First-principles data

Calculations on hexagonal Mn5Ni (space group P-62m) with DFT (PBEsol) yield a volume of 10 Å³ per atom.
Calculations on trigonal NaCdInCl6 (space group P312) with r2SCAN meta-GGA yield a volume of 26 Å³ per atom.